Simulation summary

RPA@r2SCAN gives Al2W5 (space group R-3m, #166) a heat of formation of 0.12 eV per atom.
HSE06 gives Bi2NbO6Sr (space group R3, #146) (remark: doubtful: it includes the strain energy of another functional's geometry) a heat of formation of -1.95 eV per atom.
PET-OMat-S (machine-learned potential) predicts that Fe5Ni2Pt (space group I4/mmm, #139) has a heat of formation of -0.07 eV per atom.
PET-OMAD-S (machine-learned potential) predicts that Ba3Ge4In2 (space group C2/m, #12) has a heat of formation of -0.52 eV per atom.
HSE06 predicts that Ba2CoPtSb2 (space group P-6m2, #187) (remark: doubtful) has a heat of formation of -0.91 eV per atom.
MACE-MPA-0 (machine-learned potential) predicts that Lu2Hf2O7 (space group C2/m) has a heat of formation of -3.72 eV per atom.
r2SCAN+D3(BJ) predicts that HgP2 (space group P63/mmc, #194) has a heat of formation of 0.03 eV per atom.
PBEsol predicts that AsBr6InRb2 (space group R-3, #148) has a heat of formation of -1.17 eV per atom.
r2SCAN predicts that AlCo2Cu2GaRu2 (space group P4mm, #99) (remark: doubtful) has a heat of formation of -0.02 eV per atom.
PBEsol predicts that MoSn2 (space group P6222, #180) has a heat of formation of -0.06 eV per atom.
PET-OMat-S (machine-learned potential) gives AlIr4Ti5 (space group P4/mmm, #123) a heat of formation of -0.72 eV per atom.
PBEsol predicts that GaNiO6Si2 (space group R3, #146) has a heat of formation of -1.90 eV per atom.
HSE06+D3(BJ) predicts that CH3SiNO (space group Pnma, #62) (remark: doubtful: it includes the strain energy of another functional's geometry) has a heat of formation of -0.32 eV per atom.
PET-OMAD-S (machine-learned potential) gives RhS2Tl (space group R3m, #160) a heat of formation of -0.47 eV per atom.
PBEsol gives BiO6RaSbSr (space group F-43m, #216) a heat of formation of -2.08 eV per atom.
MS-B86bl gives MnPt10 (space group C2/m, #12) (remark: doubtful: it includes the strain energy of another functional's geometry) a heat of formation of -0.17 eV per atom.
SevenNet-l3i5 (machine-learned potential) gives GaCdBi2 (space group Fm-3m) a heat of formation of 0.11 eV per atom.
r2SCAN predicts that NSc2Ti6 (space group P-3m1, #164) has a heat of formation of -0.42 eV per atom.
PBEsol predicts that Ca2NbO4 (space group I4/mmm) has a heat of formation of -2.88 eV per atom.
r2SCAN predicts that P4Pb3Pd (space group I-42m, #121) has a heat of formation of 0.08 eV per atom.
PBEsol predicts that paramelaconite (Cu4O3) (remark: doubtful: two programs disagree under PBEsol) has a heat of formation of -0.53 eV per atom.
r2SCAN gives BiCa2I (space group R-3m, #166) a heat of formation of -1.42 eV per atom.
rVV10 predicts that AsSc4Se4 (space group C2/m, #12) (remark: doubtful: it includes the strain energy of another functional's geometry) has a heat of formation of -1.61 eV per atom.
r2SCAN-L gives Ba6HfO14Zr3 (space group Amm2, #38) (remark: doubtful: it includes the strain energy of another functional's geometry) a heat of formation of -3.43 eV per atom.
r2SCAN predicts that HgISbSe2 (space group C2/m, #12) has a heat of formation of -0.33 eV per atom.
PBEsol predicts that AgCs3Ge4 (space group Pmmn, #59) has a heat of formation of -0.23 eV per atom.
PET-OMat-S (machine-learned potential) predicts that BaGe2Mg2 (space group I4/mmm, #139) has a heat of formation of -0.48 eV per atom.
LAK gives O6PbPdPt2 (space group Cmmm, #65) a heat of formation of -0.90 eV per atom.
rev-vdW-DF2 predicts that Ge6HfSe8 (space group R-3, #148) has a heat of formation of -0.39 eV per atom.
WC predicts that barium yttrium tantalate (Ba2YTaO6) (space group P4/mmm, #123) (remark: doubtful: it includes the strain energy of another functional's geometry) has a heat of formation of -3.26 eV per atom.
HSE06 gives Cu2SnS2Te (space group Imm2) (remark: doubtful: it includes the strain energy of another functional's geometry) a heat of formation of -0.35 eV per atom.
optPBE-vdW gives Al3IrMn2 (space group P4/mmm, #123) a heat of formation of -0.47 eV per atom.